[r2SCAN+D3(BJ)] 4H-gallium monoselenide (remark: doubtful: it includes the strain energy of another functional's geometry): formation energy per atom = -0.7 eV per atom [observed: GaSe (phase not stated): formation enthalpy = -38 kcal/mol (298 K)]
[MACE-MPA-0 (machine-learned potential)] Ru3Ag in No. 123: bulk modulus = 178 GPa
[GGA-PBEsol] IrSi2(111) in No. 225, 13.1 Å film: surface formation energy = 1.3 J m⁻²
[PET-OMAD-S (machine-learned potential)] Ge4Si in No. 166, Al_Si, 1 in 14: ΔE_sub = 0.1 eV
[vdW-DF-C09] WVS4 in No. 187, Ga_V, 1 in 4: electronic DOS in a window of about ±0.4 eV centered on the Fermi energy = 0.386 states/eV per atom, spin polarization near the Fermi level = 8.91 %, cell spin magnetic moment = 1.856 Bohr magnetons, largest single-site spin moment (m_max) = 0.570 Bohr magnetons
[PBE0] Sc2InAl2N5 in Cm, neutral In-on-Al antisite (6-fold site), 30-atom cell: theoretical widest DOS gap near the Fermi level E_F = 3.773 eV, theoretical HOMO-LUMO gap = 3.773 eV
[PBE+D3] Ga4Se3S in No. 156, neutral Va_S, 32-atom cell, from the pure elements (remark: doubtful: it includes the strain energy of another functional's geometry): defect formation energy = 3.3 eV
[GGA-PBEsol] Pt2Mo-type VNi2(010) in No. 71, 8.9 Å film: work function φ = 4.6 eV
[rSCAN] Ga2AsP(010) in No. 8, 11.7 Å film: electron affinity = 4.0 eV
[PET-OMAD-S (machine-learned potential)] YScInN3(110) in No. 107, 7.0 Å film: surface formation energy = 1.0 J m⁻²
[LDA] NaAgClBr in R3m, (11-20) surface, 4.1 Å film: electron affinity = 3.2 eV
[GGA-PBE] NaLiNb2Br12 in No. 7, freestanding sheet, 1 layer: electron affinity = 5.2 eV
[r²SCAN] Rb2TeSe4 in No. 12, Nb_Te, 16.7% Nb: theoretical widest DOS gap near the Fermi level E_F = 0.405 eV, theoretical HOMO-LUMO gap = 0.405 eV
[r2SCAN+rVV10] thortveitite-type Cd2As2O7 in C2/m, (110) surface, 10.9 Å film: electron affinity = 5.1 eV
[SevenNet-0 (machine-learned potential)] Y3Al2InN6 in No. 156: volume per atom = 16 Å³/atom
[PET-OMAD-S+D3(BJ) (machine-learned potential)] In3Ga5Se8 in No. 8: volume per atom = 25 Å³/atom
[GGA-PBE] InCu7O4 in No. 10, F_O (4-fold site), 1 in 8 (remark: doubtful: it includes the strain energy of another functional's geometry): ΔE_sub = -0.2 eV
[GGA-PBE] indium monoantimonide in No. 156, neutral In_Sb, 36-atom cell (remark: doubtful): cell spin magnetic moment = 0.229 Bohr magnetons, largest single-site spin moment (m_max) = 0.025 Bohr magnetons
[GGA-PBE] CdZn2O3 in No. 44: formation energy per atom = -1.3 eV per atom
[WC] RhAl3 in No. 123: electronic DOS in a window of about ±0.2 eV centered on the Fermi energy = 0.387 states/eV per atom, average electron speed at the Fermi level = 7.268 10⁵ m/s
[vdW-DF-cx] HfZr2N3(10-10) in No. 164, 11.1 Å film: theoretical E_gap = 0.0 eV
[GGA-PBEsol] chromium monoarsenide(100) in No. 62, 11.2 Å film (remark: doubtful: the cells may differ in a second way, such as a distortion that only some of them made, so their differences needn't come from the stated change): work function φ = 4.9 eV
[PBE+D3(BJ)] SnGeS2Se2 in No. 6, freestanding sheet, 1 layer (remark: doubtful): ionization potential (IP) = 6.1 eV
[GGA-PBE] Hf2CoAuSn2 in No. 160, neutral Va_Hf (4-fold site), 24-atom cell (remark: doubtful: the moment doesn't fit the electron count, so bands are partly filled on this k-mesh): theoretical widest DOS gap near the Fermi level E_F = 0.404 eV, theoretical HOMO-LUMO gap = 0.000 eV